## trigonal BaSr2TiSn2O9 (P3m1)
r²SCAN results
a: 5.710 Å
length of lattice vector c: 6.982 Å
ρ: 6.249 g/cm3
mean distance to the closest neighbouring atom: 2.158 Å

## MgHg2O3 (P3m1)
r2SCAN0 results
computed smallest direct gap: 0.961 eV

## monoclinic BaHfSbP (Cm)
LDA results
remark: doubtful: it includes the strain energy of another functional's geometry
E_mix (ref. BaHfP2 and BaHfSb2, both R-3m): 30.42 meV atom⁻¹

## tetragonal Sr2RuAuSi2 (P-4m2)
LDA results
density of states N(E) averaged over approximately E_F ± 0.2 eV: 0.411 states/eV per atom